amorphous InGaO_x (In/Ga = 3/1), In atom (neighbours O at 2.06, 2.10, 2.18 and 2.29 Å; H at 1.74 Å; nearest metal In at 3.20 Å; 1.74 Å from the defect) at an O vacancy holding one H (charge -1; as H on metal; the missing O was bonded to 4 In; nearest metals In at 1.7 Å, In at 2.3 Å, In at 2.4 Å, In at 2.7 Å and In at 3.2 Å); r2SCAN ΔSCF (remark: not checked against measurements; a learned potential made the glass; it may ionize in a larger cell; metals trap two of the electrons, and in HSE06 such forms are almost never as stable as charge +1; without the cell's charged background, about 0.2 eV higher per unit of positive charge); In 3d core-level binding energy shift relative to the In average in the defect-free film: -0.51 eV
amorphous InGaO_x (In/Ga = 1/2), In atom (with a share of the trapped electrons; neighbours O at 2.20, 2.26, 2.35, 2.48 and 2.64 Å; nearest metal In at 3.08 Å; 2.53 Å from the defect) at interstitial H (charge -1; as a hydroxyl; nearest metals Ga at 2.3 Å, Ga at 2.5 Å, In at 2.5 Å, Ga at 2.9 Å and In at 3.0 Å); LAK ΔSCF on r2SCAN geometries (remark: not checked against measurements; a learned potential made the glass; metals trap two of the electrons, and in HSE06 such forms are almost never as stable as charge +1; includes a lasting rearrangement of the glass; without the cell's charged background, about 0.2 eV higher per unit of positive charge); In 3d core-level binding energy shift relative to the In average in the defect-free film: -0.36 eV